Computed values

Crystal, Case, Functional, Remark, Result
the reaction Co(iPr-amd)2* → Co(iPr-amd)* + iPr-amd* on Co/Si-terminated CoSi(100) precovered with 1.9 N(CH3)2 per nm², "1.56 nm² cell, iPr-amd: N,N'-diisopropylacetamidinate", optB88-vdW//rev-vdW-DF2, "the same calculation in rev-vdW-DF2 missed its lab check on clean surfaces' barriers; close to its periodic image, so may depend on the cell's size; the barrier may be far too high, as the path may not begin at the reactant's lowest pose; the surface itself rearranges; the layer rearranges into a higher form than its reference, and a lower one may exist; only an estimate, as no saddle converged", forward activation barrier from the adsorbed reactant 2.20 eV
"MoOCl₄(ads) → MoCl₄(ads) + O(ads) on Si-terminated Mo₃Si(110), CH₃-precovered at 5.9 nm⁻²", lateral cell area: 1.35 nm², r2SCAN+rVV10//rev-vdW-DF2, "the same calculation in rev-vdW-DF2 missed its lab check on clean surfaces' barriers; the layer rearranges into a higher form than its reference, and a lower one may exist", "forward activation barrier from the adsorbed reactant 0.56 eV; energy of the activated complex relative to the reactant in the gas phase -2.18 eV; change in transition-state energy from the clean surface, with both energies relative to the gas 1.05 eV"
the reaction NiCp(NO)* → Ni(NO)* + (Cp)* on Al/Ni-terminated NiAl(110) precovered with 10.7 H per nm², 0.94 nm² cell, rev-vdW-DF2, "this method missed its lab check on clean surfaces' barriers; the layer rearranges into a higher form than its reference, and a lower one may exist; the barrier may be too high, as the path starts above the reactants' lowest state; the saddle has no imaginary mode on a rigid slab", forward activation barrier from the adsorbed reactant 3.33 eV
(CH₃)₂NNH₂* dissociation into N(CH₃)₂* and NH₂* on Cl-precovered Ru(0001) (5.9 Cl/nm²), lateral cell area: 1.02 nm², rev-vdW-DF2, this method missed its lab check on clean surfaces' barriers, "forward activation barrier from the adsorbed reactant 0.59 eV; change in transition-state energy from the clean surface, with both energies relative to the gas 0.65 eV"
transfer of a single chlorine atom from adsorbed Al(CH₃CH(CH₂)CH₃)Cl₂ to the aluminum-terminated Ni₂Al₃(101̄1) surface leaving adsorbed Al(CH₃CH(CH₂)CH₃)Cl, -, r2SCAN+rVV10//rev-vdW-DF2, the same calculation in rev-vdW-DF2 missed its lab check, forward activation barrier from the adsorbed reactant 0.47 eV; energy of the activated complex relative to the reactant in the gas phase -2.13 eV
RhCl(CO)₂* dissociation into RhCl(CO)* and CO* on Rh(111) with 5.0 preadsorbed C₂H₅ per nm², lateral cell area: 1.01 nm², RPBE//rev-vdW-DF2, "the layer rearranges into a higher form than its reference, and a lower one may exist; the saddle has no imaginary mode on a rigid slab", forward activation barrier from the adsorbed reactant 0.10 eV
reaction Hf(NH3)Cp2Cl* → HfCp2Cl* + NH3* on Hf/N-terminated HfN(100), -, RPBE//rev-vdW-DF2, -, forward activation barrier from the adsorbed reactant 0.70 eV
reaction Ru(dmbd)(CO)3* → Ru(CO)3* + dmbd* on Al-terminated RuAl(100) precovered with 14.9 Al per nm², "1.61 nm² cell, dmbd: 2,3-dimethylbutadiene", rev-vdW-DF2, "this method missed its lab check on clean surfaces' barriers; the surface itself rearranges; an adsorbed state may be short-lived; the barrier may be far too high, as the path may not begin at the reactant's lowest pose; the layer is metastable; only an estimate, as no saddle converged; further bonds break past the saddle", forward activation barrier from the adsorbed reactant 1.38 eV
NH₃(ads) → NH₂(ads) + H(ads) on Ir(211) with 1.6 nm⁻² of preadsorbed hexafluoroacetylacetonate, "1.82 nm² cell, hfac: hexafluoroacetylacetonate", rev-vdW-DF2, this method missed its lab check on clean surfaces' barriers, forward activation barrier from the adsorbed reactant 1.15 eV; ETS − E(separately adsorbed products) 1.45 eV
the reaction Cu(hfac)(vtms)* → Cu(CF3C(O)CC(CF3)O)(vtms)* + H* on Cu(111), "hfac: hexafluoroacetylacetonate, vtms: vinyltrimethylsilane, SiC5H12", optB88-vdW//rev-vdW-DF2, the same calculation in rev-vdW-DF2 missed its lab check, forward activation barrier from the adsorbed reactant 2.40 eV; energy of the activated complex relative to the reactant in the gas phase 0.83 eV
the reaction CH3CH2I* → C2H5* + I* on Mo(110) precovered with 2.3 acac per nm², "1.75 nm² cell, acac: acetylacetonate", rev-vdW-DF2, this method missed its lab check on clean surfaces' barriers; the layer has a lower arrangement that the search missed, forward activation barrier from the adsorbed reactant 0.67 eV
the reaction TaCl* → Ta* + Cl* on Al-terminated Al3Ta(110) precovered with 8.6 C per nm², 1.4 nm² cell, r2SCAN+rVV10//rev-vdW-DF2, the same calculation in rev-vdW-DF2 missed its lab check on clean surfaces' barriers; the surface itself rearranges; the layer has a lower arrangement that the search missed; the saddle has no imaginary mode on a rigid slab; may include a further rebuilding of the surface, forward activation barrier from the adsorbed reactant 1.05 eV